Computed values

formula; case; theory; remark; result
a bilayer of H-MoSTe (S-Mo-Te from the bottom) in AbA CbC stacking; sites lettered from the bottom, anions in capitals; r²SCAN+rVV10; rough, as the gap is nearly or fully closed; "interlayer gap Δz between the interfacial atomic planes 3.399 Å; interlayer shear frequency ωS in the rigid-layer model 12.1 cm⁻¹; interlayer breathing mode frequency in the rigid-layer approximation 26.9 cm⁻¹"
bilayer of BiTeBr (Br-Bi-Te from the bottom) on BiTeBr (Te-Bi-Br from the bottom) in AbC AbC stacking; atomic planes listed from the bottom, A/B/C for anions and a/b/c for cations; rev-vdW-DF2; "not checked against measurements; sensitive to the choice of valence shells"; interlayer gap Δz between the interfacial atomic planes 2.928 Å
SnS2-supported HfSSe layer (Se-Hf-S bottom to top) in AbC AbC registry; anion positions in capital letters, lowest plane first, strained to remove the lattice mismatch; rev-vdW-DF2; "not checked against measurements; sensitive to the choice of valence shells"; interlayer gap Δz between the interfacial atomic planes 2.955 Å
bilayer of GaSe-type GaInTe2 (Te-Ga-In-Te from the bottom) in AbbA BaaB stacking; atomic planes listed from the bottom, A/B/C for anions and a/b/c for cations; DFT-LDA; not checked against measurements; "interlayer gap Δz between the interfacial atomic planes 3.228 Å; potential step ΔV (upper minus lower vacuum) -207.4 mV; interlayer shear frequency ωS in the rigid-layer model 12.7 cm⁻¹; interlayer breathing mode frequency in the rigid-layer approximation 23.3 cm⁻¹"
a bilayer of GaSe-type Ga2SSe (S-Ga-Ga-Se from the bottom) on GaSe in AbbA BaaB stacking; sites lettered from the bottom, anions in capitals, strained to a common lattice; DFT-LDA; not checked against measurements; "interlayer gap Δz between the interfacial atomic planes 3.088 Å; potential step ΔV (upper minus lower vacuum) 195.6 mV; interlayer shear frequency ωS in the rigid-layer model 13.8 cm⁻¹; interlayer breathing mode frequency in the rigid-layer approximation 27.1 cm⁻¹"
HfS2-supported PtSSe layer (S-Pt-Se bottom to top) in AbC AbC registry; anion positions in capital letters, lowest plane first, strained to remove the lattice mismatch; optB86b-vdW; "not checked against measurements; sensitive to the choice of valence shells"; interlayer gap Δz between the interfacial atomic planes 2.818 Å
bilayer of PtSSe (Se-Pt-S from the bottom) on H-MoTe2 in AbA BcA stacking; anion positions in capital letters, lowest plane first, strained to remove the lattice mismatch; r²SCAN+rVV10; not checked against measurements; "interlayer gap Δz between the interfacial atomic planes 3.320 Å; potential step ΔV (upper minus lower vacuum) -929.2 mV; interlayer shear frequency ωS in the rigid-layer model 15.6 cm⁻¹; interlayer breathing mode frequency in the rigid-layer approximation 24.0 cm⁻¹; sheet density of electrons donated by the lower layer to the upper layer 6.29 ×10¹² cm⁻²"
bilayer WSi2N4 in the parallel AbBcBbA BcCaCcB configuration; compressed along the stacking direction at 2 GPa, stacking written bottom first, anions in caps; r²SCAN+rVV10; not checked against measurements; "interlayer gap Δz between the interfacial atomic planes 2.841 Å; potential step ΔV (upper minus lower vacuum) 192.4 mV; interlayer shear frequency ωS in the rigid-layer model 19.3 cm⁻¹; interlayer breathing mode frequency in the rigid-layer approximation 37.0 cm⁻¹; interlayer electrostatic potential difference (top minus bottom, averaged over each layer's atoms) 187.4 mV; sheet density of electrons donated by the lower layer to the upper layer -4.15 ×10¹² cm⁻²"
a parallel bilayer of GaS in AbbA BccB stacking; under a vertical pressure of 2 GPa, sites lettered from the bottom, anions in capitals; optB86b-vdW; not checked against measurements; "interlayer gap Δz between the interfacial atomic planes 2.857 Å; potential step ΔV (upper minus lower vacuum) -28.1 mV; interlayer shear frequency ωS in the rigid-layer model 23.3 cm⁻¹; interlayer breathing mode frequency in the rigid-layer approximation 43.6 cm⁻¹; interlayer electrostatic potential difference (top minus bottom, averaged over each layer's atoms) -27.8 mV"
bilayer of GaSe-type Ga2SeTe (Se-Ga-Ga-Te from the bottom) on SnSe2 in AbC AbbA stacking; anion positions in capital letters, lowest plane first, strained to remove the lattice mismatch; optB86b-vdW; "not checked against measurements; rough, as the gap is nearly or fully closed; sensitive to the choice of valence shells"; interlayer gap Δz between the interfacial atomic planes 3.003 Å
parallel bilayer of Sb2Te3 in AbCaB AbCaB stacking; atomic planes listed from the bottom, A/B/C for anions and a/b/c for cations; r²SCAN+rVV10; -; "interlayer gap Δz between the interfacial atomic planes 3.214 Å; interlayer shear frequency ωS in the rigid-layer model 9.6 cm⁻¹; interlayer breathing mode frequency in the rigid-layer approximation 19.8 cm⁻¹"
a parallel bilayer of MoSi2N4 in AbBcBbA BcCaCcB stacking; under a vertical pressure of 8 GPa, sites lettered from the bottom, anions in capitals; DFT-LDA; not checked against measurements; "interlayer gap Δz between the interfacial atomic planes 2.541 Å; potential step ΔV (upper minus lower vacuum) 387.5 mV; interlayer shear frequency ωS in the rigid-layer model 32.5 cm⁻¹; interlayer breathing mode frequency in the rigid-layer approximation 62.3 cm⁻¹; interlayer electrostatic potential difference (top minus bottom, averaged over each layer's atoms) 377.6 mV"